{"formula": "fluorinated m-HfO₂(-111) with 18.3 F/nm²", "case": "reaction Hf* + F* + H2O(g) → Hf(OH)* + HF(g) at a top Hf atom (originally bonded to 6 F; already out on the surface, 6.3 Å from its lattice site), with surface reconstruction, 1.31 nm² surface cell", "xc": "ωB97M-V//r2SCAN+rVV10", "remark": "not checked against measurements; the surface has many rebuilt forms, and lower ones may exist; the surface is metastable, as it has a lower form", "reaction energy of the ligand's uptake [eV]": 0.34}
{"formula": "β-ZrF₄(100) with one additional formula unit of ZrF₄", "case": "reaction Zr(OCH3)3* + F* + Si(CH3)3(OCH3)(g) → Zr(OCH3)4* + SiF(CH3)3(g) at the added Zr atom (originally bonded to 6 F), 1.54 nm² surface cell", "xc": "HSE06-D3(BJ)//r2SCAN+rVV10", "remark": "not checked against measurements", "reaction energy of the ligand's uptake [eV]": -0.27}
{"formula": "six-coordinated surface site of GaF₃(01-12)", "case": "reaction Ga(Me2amd)* + F* + H(Me2amd)(g) → Ga(Me2amd)2* + HF(g) (Me2amd = N,N'-dimethylacetamidinate) at a top Ga atom (originally bonded to 6 F), 2.01 nm² surface cell", "xc": "HSE06-D3(BJ)//r2SCAN+rVV10", "remark": "not checked against measurements; a state may be metastable", "reaction energy of the ligand's uptake [eV]": 0.51}
{"formula": "α-AlF₃(01-12), six-coordinated site", "case": "reaction Al(PMe3)* + PMe3(g) → Al(PMe3)2* at a top Al atom (originally bonded to 6 F), 1.92 nm² surface cell", "xc": "r2SCAN+rVV10", "remark": "not checked against measurements; a state may be metastable", "reaction energy of the ligand's uptake [eV]": 0.68}
{"formula": "β-ZrF₄(100) with one additional formula unit of ZrF₄", "case": "reaction Zr(CF3COO)* + F* + CF3COOH(g) → Zr(CF3COO)2* + HF(g) at the added Zr atom (originally bonded to 6 F), 1.54 nm² surface cell", "xc": "rev-vdW-DF2//r2SCAN+rVV10", "remark": "not checked against measurements", "reaction energy of the ligand's uptake [eV]": -0.31}